According to DFT (PBE), a hcp aluminum(0001) slab (4.7 Å film) (remark: doubtful) has a DOS within ~0.2 eV of E$_{F}$ of 0.606 states/eV per atom.

At the DFT (PBEsol) level, Ni3Sn2Sb2 (space group C2/m) shows an a of 12.09 Å, a b of 4.019 Å, a unit-cell parameter c of 5.310 Å, a ρ$_{calc}$ of 8.771 g/cm^3, a mean NN distance of 2.575 Å and a β (conventional cell) of 105.4 deg.

At the WC level, a NiAs-type PtSn(10$\bar{1}$0) slab (14.3 Å film) shows a WF of 4.36 eV.

At the DFT (PBE) level, the (001) face of manganese selenide (MnSe) (space group No. 225) (7.9 Å film) (remark: not the ground state) shows a magnetic moment per atom of 2.36 μ_B/atom.